HSE06 run on interstitial H atom near the interface of a SiO₂ layer on Si(110), d = 3.0 Å from interface 2 into a-SiO₂, bonding: 1 O (q = +1), 1 Si (q = -1) (remark: one site in one model; shallow levels aren't counted) finished: q for all EF within the Si band gap = 1 e
r2SCAN run on a Si dangling bond (backed by two N and one O) with added SH near the interface of Si2N2O on Si(001), 3.4 Å into the amorphous Si2N2O from interface 2 (remark: one site in one model; shallow levels aren't counted; a lower structure may be missing; its depth differs with its charge) finished: q for all EF within the Si band gap = 0.00 e
r2SCAN run on H-decorated N_Si near the (001) Si–Si₃N₄ interface, 4.3 Å deep in Si, measured from interface 1 (remark: one site in one model; shallow levels aren't counted; the passivant doesn't stay bonded at the defect) finished: q for all EF within the Si band gap = 0.00 e
TASK run on O_i near the interfaces of the HfO₂/SiO₂/Si(001) stack, 2.0 Å into the amorphous SiO2 from interface 2, the first interface of SiO2 with HfO2, bonded to 1 Hf + 1 Si at charge -2 (remark: one site in one model; shallow levels aren't counted) finished: q for all EF within the Si band gap = -2 e